YCu2AgP2 (P-3m1) | DFT (r2SCAN) | spectral width of the hyperbolic regime 0.06 eV | average imaginary part of the interband relative permittivity (800–2500 nm) 10
AgCu2MnS4 (I-42m) | DFT (r2SCAN) | spectral width of the hyperbolic regime 0.00 eV | average imaginary part of the interband relative permittivity (800–2500 nm) 15
Sc3Pd (Immm) | DFT (r2SCAN) | spectral width of the hyperbolic regime 0.00 eV | average imaginary part of the interband relative permittivity (800–2500 nm) 29
Ba2Rh3IrSn4 (P-4m2) | DFT (r2SCAN) | spectral width of the hyperbolic regime 0.00 eV | average imaginary part of the interband relative permittivity (800–2500 nm) 39
Ni3Bi2S2 (R-3m) | DFT (r2SCAN) | spectral width of the hyperbolic regime 0.00 eV | average imaginary part of the interband relative permittivity (800–2500 nm) 25
Sr2CuZn6Al (R-3m) | DFT (r2SCAN) | spectral width of the hyperbolic regime 0.00 eV | average imaginary part of the interband relative permittivity (800–2500 nm) 47
ZrAuZn3 (P2_1/m) | DFT (r2SCAN) | spectral width of the hyperbolic regime 0.00 eV | average imaginary part of the interband relative permittivity (800–2500 nm) 45
Ca2Cu7Zn3 (P2/m) | DFT (r2SCAN) | spectral width of the hyperbolic regime 0.00 eV | average imaginary part of the interband relative permittivity (800–2500 nm) 30
Ca4MgGa (C2/c) | DFT (r2SCAN) | spectral width of the hyperbolic regime 0.00 eV | average imaginary part of the interband relative permittivity (800–2500 nm) 33
YMg3Zn8 (R3m) | DFT (r2SCAN) | spectral width of the hyperbolic regime 0.00 eV | average imaginary part of the interband relative permittivity (800–2500 nm) 73
BaCu5In (I-4m2) | DFT (r2SCAN) | spectral width of the hyperbolic regime 0.00 eV | average imaginary part of the interband relative permittivity (800–2500 nm) 45
LaAu5Ge2 (Immm) | DFT (r2SCAN) | spectral width of the hyperbolic regime 0.00 eV | average imaginary part of the interband relative permittivity (800–2500 nm) 30